We ran PBE+D3(BJ) on rhombohedral Al2SeS [R3m] and found that its lattice parameter along the a axis is 3.637 Å, its c is 23.98 Å, its ρ is 2.991 g/cm^3, its ⟨dNN⟩ is 2.382 Å and its average layer-to-layer distance is 7.995 Å.
When the neutral oxygen self-interstitial (O(i)) in monoclinic magnesium tin zinc oxide MgSn3Zn2O6 [Pm] (24-atom cell, from the pure elements) is calculated with vdW-DF-C09 (remark: doubtful: it includes the strain energy of another functional's geometry), the formation energy is -2.85 eV.